DFT results

r2SCAN+rVV10//rev-vdW-DF2 gives the reaction (CH3)2NNH2* → N(CH3)2* + NH2* on Mo(110) precovered with 2.3 acac per nm² (1.75 nm² cell, acac: acetylacetonate) (remark: the same calculation in rev-vdW-DF2 missed its lab check on clean surfaces' barriers; the layer has a lower arrangement that the search missed; the clean surface's cell may differ in width) a TS energy shift, covered minus clean surface, gas-referenced of 0.66 eV. optB88-vdW//rev-vdW-DF2 predicts that the reaction N2H4* → 2 NH2* on Ru(0001) precovered with 1.3 dmbd per nm² (1.59 nm² cell, dmbd: 2,3-dimethylbutadiene) (remark: the same calculation in rev-vdW-DF2 missed its lab check on clean surfaces' barriers; the clean surface's cell may differ in width) has a TS energy shift, covered minus clean surface, gas-referenced of 0.39 eV.